Calculated properties

r2SCAN+rVV10 run on MnAlTe4 in P2/m finished: exfoliation energy per unit area = 20.7 meV/Å^2, layer exfoliation energy (ΔE_exf) = 92 meV per atom, exfoliation energy without layer relaxation = 28.7 meV/Å^2, single-layer electronic density of states at the Fermi energy = 0.26 per eV per atom, monolayer work function = 5.32 eV
r2SCAN+rVV10 run on chromium ditelluride (CrTe₂) in P6₃mc, no. 186 finished: exfoliation energy per unit area = 25.4 meV/Å^2, layer exfoliation energy (ΔE_exf) = 106 meV per atom, exfoliation energy without layer relaxation = 31.1 meV/Å^2, single-layer electronic density of states at the Fermi energy = 0.39 per eV per atom, monolayer work function = 5.53 eV
r2SCAN+rVV10 run on vanadium(V) oxyfluoride (VOF₃) in P2₁/c, no. 14 finished: exfoliation energy per unit area = 14.6 meV/Å^2, layer exfoliation energy (ΔE_exf) = 30 meV per atom, ionisation energy I of the free-standing layer = 10.01 eV, depth of the monolayer conduction band minimum below the vacuum level = 6.85 eV
r2SCAN+rVV10 run on KNH₂SeO₃ in P2₁/c, no. 14 finished: exfoliation energy per unit area = 26.3 meV/Å^2, layer exfoliation energy (ΔE_exf) = 44 meV per atom, ionisation energy I of the free-standing layer = 6.46 eV, depth of the monolayer conduction band minimum below the vacuum level = 1.60 eV
r2SCAN+rVV10 run on niobium trisulfide (NbS₃) in P2₁/m, no. 11 finished: exfoliation energy per unit area = 23.5 meV/Å^2, layer exfoliation energy (ΔE_exf) = 49 meV per atom, single-layer electronic density of states at the Fermi energy = 0.11 per eV per atom, monolayer work function = 5.11 eV, layer height h from lowest to highest nucleus = 7.42 angstrom
r2SCAN+rVV10 run on HfPoSe₄ in P2/m, no. 10 finished: exfoliation energy per unit area = 17.2 meV/Å^2, layer exfoliation energy (ΔE_exf) = 77 meV per atom, ionisation energy I of the free-standing layer = 6.18 eV
r2SCAN+rVV10 run on Mg₂In₂Te₅ in P3̄m1, no. 164 finished: exfoliation energy per unit area = 15.2 meV/Å^2, layer exfoliation energy (ΔE_exf) = 28 meV per atom, ionisation energy I of the free-standing layer = 4.92 eV
r2SCAN+rVV10 run on CdIn2F4 in I4/mmm finished: exfoliation energy per unit area = 32.5 meV/Å^2, layer exfoliation energy (ΔE_exf) = 68 meV per atom, ionisation energy I of the free-standing layer = 5.28 eV, depth of the monolayer conduction band minimum below the vacuum level = 3.24 eV
r2SCAN+rVV10 run on SnAs₂Te₄ in R3̄m, no. 166 finished: exfoliation energy per unit area = 21.7 meV/Å^2, layer exfoliation energy (ΔE_exf) = 47 meV per atom, ionisation energy I of the free-standing layer = 4.78 eV
r2SCAN+rVV10 run on Ba₃Hf₂S₇ in Cmmm, no. 65 finished: exfoliation energy per unit area = 23.6 meV/Å^2, layer exfoliation energy (ΔE_exf) = 48 meV per atom, exfoliation energy for a more favorable stacking order = 55.4 meV/Å^2
r2SCAN+rVV10 run on PtSnS₄ in C2/m, no. 12 finished: exfoliation energy per unit area = 20.2 meV/Å^2, layer exfoliation energy (ΔE_exf) = 75 meV per atom, ionisation energy I of the free-standing layer = 6.40 eV
r2SCAN+rVV10 run on Ag₂ThI₈ in C2/m, no. 12 finished: exfoliation energy per unit area = 10.4 meV/Å^2, layer exfoliation energy (ΔE_exf) = 76 meV per atom, ionisation energy I of the free-standing layer = 6.40 eV
r2SCAN+rVV10 run on AuAsTe₂ in P2, no. 3 finished: exfoliation energy per unit area = 24.7 meV/Å^2, layer exfoliation energy (ΔE_exf) = 168 meV per atom, ionisation energy I of the free-standing layer = 4.79 eV
r2SCAN+rVV10 run on NbSbSe₄ in C2/m, no. 12 finished: exfoliation energy per unit area = 19.4 meV/Å^2, layer exfoliation energy (ΔE_exf) = 82 meV per atom, exfoliation energy for a more favorable stacking order = 19.7 meV/Å^2, single-layer electronic density of states at the Fermi energy = 0.23 per eV per atom, single-layer band overlap = 0.35 eV
r2SCAN+rVV10 run on Ba₂MgGa in R3m, no. 160 finished: exfoliation energy per unit area = 26.6 meV/Å^2, layer exfoliation energy (ΔE_exf) = 139 meV per atom, exfoliation energy for a more favorable stacking order = 28.0 meV/Å^2, single-layer electronic density of states at the Fermi energy = 0.67 per eV per atom, monolayer work function = 2.29 eV
r2SCAN+rVV10 run on TiTa₂Se₆ in C2/m, no. 12 finished: exfoliation energy per unit area = 21.3 meV/Å^2, layer exfoliation energy (ΔE_exf) = 75 meV per atom, exfoliation energy for a more favorable stacking order = 23.1 meV/Å^2, single-layer electronic density of states at the Fermi energy = 0.45 per eV per atom, monolayer work function = 4.96 eV
r2SCAN+rVV10 run on BaSrIr₂Si₂ in P4mm, no. 99 finished: exfoliation energy per unit area = 45.1 meV/Å^2, layer exfoliation energy (ΔE_exf) = 126 meV per atom, single-layer electronic density of states at the Fermi energy = 0.65 per eV per atom, electrostatic potential step across the monolayer = 0.01 eV, single-layer total magnetization = 0.48 μB per formula unit
r2SCAN+rVV10 run on RbLiPbSe₂ in C2/m, no. 12 finished: exfoliation energy per unit area = 15.3 meV/Å^2, layer exfoliation energy (ΔE_exf) = 63 meV per atom, exfoliation energy for a more favorable stacking order = 16.1 meV/Å^2
r2SCAN+rVV10 run on ThH₂Br₂ in R3̄m, no. 166 finished: exfoliation energy per unit area = 9.6 meV/Å^2, layer exfoliation energy (ΔE_exf) = 25 meV per atom, exfoliation energy for a more favorable stacking order = 14.8 meV/Å^2
r2SCAN+U+rVV10 run on NiRh₂F₁₂ in P1̄, no. 2 finished: exfoliation energy per unit area = 18.2 meV/Å^2, layer exfoliation energy (ΔE_exf) = 28 meV per atom, ionisation energy I of the free-standing layer = 8.94 eV, depth of the monolayer conduction band minimum below the vacuum level = 8.55 eV
r2SCAN+rVV10 run on C8H10Cd2N4O10S in P-1 finished: exfoliation energy per unit area = 48.2 meV/Å^2, layer exfoliation energy (ΔE_exf) = 59 meV per atom, exfoliation energy without layer relaxation = 59.7 meV/Å^2, electrostatic potential step across the monolayer = 0.26 eV
r2SCAN+rVV10 run on cadmium iodide (CdI₂) in P3m1, no. 156 finished: exfoliation energy per unit area = 12.6 meV/Å^2, layer exfoliation energy (ΔE_exf) = 66 meV per atom, ionisation energy I of the free-standing layer = 6.64 eV
r2SCAN+rVV10 run on Y3SBr7 in P3m1 finished: exfoliation energy per unit area = 11.2 meV/Å^2, layer exfoliation energy (ΔE_exf) = 58 meV per atom, electrostatic potential step across the monolayer = 0.21 eV, layer height h from lowest to highest nucleus = 3.15 angstrom
r2SCAN+rVV10 run on Ta₂CSe₂ in P3̄m1, no. 164 finished: exfoliation energy per unit area = 25.3 meV/Å^2, layer exfoliation energy (ΔE_exf) = 48 meV per atom, single-layer electronic density of states at the Fermi energy = 0.16 per eV per atom, monolayer work function = 5.04 eV, layer height h from lowest to highest nucleus = 5.84 angstrom